LAK on r²SCAN geometries run on amorphous Ga-Zn mixed oxide with a molar Ga-to-Zn ratio of 5:1, hydroxyl's O at an O vacancy holding two H (charge +2) (remark: such values missed their lab check; a learned potential made the glass) finished: ¹⁷O NMR quadrupolar coupling magnitude abs(C_Q), averaged over 8 sites = 6.09 MHz, lowest absolute value of C_Q(¹⁷O) across 8 sites = 3.67 MHz, maximum absolute nuclear quadrupole coupling constant C_Q of oxygen-17 among 8 sites = 7.86 MHz, ¹⁷O NQCC (C_Q) magnitude scatter (1σ, N = 8 sites) = 1.27 MHz
LAK on r²SCAN geometries run on amorphous indium gallium zinc oxide with an atomic ratio of In:Ga:Zn = 2:1:1, O atom (of those within 4 Å) whose 1s level changes most at an O vacancy (charge +2) (remark: such values missed their lab check; a learned potential made the glass; some sites aren't minima in HSE06; some sites include a lasting rearrangement of the glass) finished: mean abs(C_Q) of ¹⁷O bonded to 3 In and 1 Ga (3 sites) = 3.41 MHz, size of the quadrupole coupling C_Q of ¹⁷O, mean over the 6 sites where it's bonded to 1 In, 1 Ga and 1 Zn = 4.04 MHz
DFT-r2SCAN run on amorphous-phase Ga₂O₃, O atom (of those within 4 Å) whose 1s level changes most at interstitial H (charge -1) (remark: such values missed their lab check; a learned potential made the glass; some sites aren't minima in HSE06; some sites include a lasting rearrangement of the glass; most sites probably have a lower form) finished: ¹⁷O NMR quadrupolar coupling magnitude abs(C_Q), averaged over 33 sites = 4.69 MHz, lowest absolute value of C_Q(¹⁷O) across 33 sites = 2.13 MHz, maximum absolute nuclear quadrupole coupling constant C_Q of oxygen-17 among 33 sites = 6.43 MHz, ¹⁷O NQCC (C_Q) magnitude scatter (1σ, N = 33 sites) = 1.06 MHz
HSE06 on r²SCAN geometries run on amorphous indium gallium zinc oxide with an atomic ratio of In:Ga:Zn = 1:3:2, hydroxyl's O at interstitial H (charge -1; with two electrons trapped on metals) (remark: such values missed their lab check; a learned potential made the glass; some sites may ionize in a larger cell; some sites include a lasting rearrangement of the glass; most sites are probably less stable than at charge +1) finished: ¹⁷O NMR quadrupolar coupling magnitude abs(C_Q), averaged over 33 sites = 5.98 MHz, lowest absolute value of C_Q(¹⁷O) across 33 sites = 2.19 MHz, maximum absolute nuclear quadrupole coupling constant C_Q of oxygen-17 among 33 sites = 7.87 MHz, ¹⁷O NQCC (C_Q) magnitude scatter (1σ, N = 33 sites) = 1.13 MHz, mean abs(C_Q) of ¹⁷O bonded to 1 Ga and 1 Zn (8 sites) = 6.56 MHz, size of the quadrupole coupling C_Q of ¹⁷O, mean over the 7 sites where it's bonded to 1 In, 1 Ga and 1 Zn = 5.53 MHz